isolated iron adatom on Ru(0001) at full hydrogen coverage of the fcc hollows by r2SCAN+rVV10 -> distance to the nearest H atom (at its lowest site) 1.81 Å, height above the clean surface's outermost atom (at its lowest site) 0.81 Å, Bader charge (at its lowest site) 0.70 e, magnitude of its Hirshfeld spin moment (at its lowest site) 3.30 μB
isolated W adatom on H-terminated Si(100)-(2×1) (one H per dimer atom) by r2SCAN+rVV10 (remark: the adatom is metastable, as it's lower once it enters or rearranges the surface; it lies within the top layers, so is no ordinary adatom; it has partly or wholly broken a bond of the surface) -> distance to the nearest H atom (at its lowest site) 1.72 Å, height above the clean surface's outermost atom (at its lowest site) -1.34 Å, magnitude of its Hirshfeld spin moment (at its lowest site) 0.00 μB